Computed values

Calculations on phosphorus trichloride (Pnma) (scheme: TS, parts: molecules) with PBE+TS yield a volume in PBE+TS of 31.28 Å³ per atom and a lattice energy in PBE+TS of 39.3 kJ/mol.